Crystal	Symmetry	Method	Unscreened Drude plasma frequency ħω_p [eV]	Lowest principal unscreened plasma frequency [eV]	Energy of the lowest-lying plasmon [eV]	Fraction of incident sunlight absorbed by an opaque specimen [%]	VLT (10 nm film) [%]	Bandwidth of hyperbolic dispersion [eV]
SrRuSi2	#11	DFT (r2SCAN)	3.71	2.72	15.65	52	33	0.00
SrNi4Al8	I4/mmm	DFT (r2SCAN)	4.01	3.45	15.95	41	26	0.00